Simulation summary

Q: What does r2SCAN meta-GGA give for SrAu4Te (F-43m)?
A: The reflectance dip wavelength is 500 nm and the reflectivity at the dip wavelength is 41 %.

Q: What does r2SCAN meta-GGA give for Ga3InLa2 (Fmmm, no. 69)?
A: The reflectance dip wavelength is 510 nm and the reflectivity at the dip wavelength is 43 %.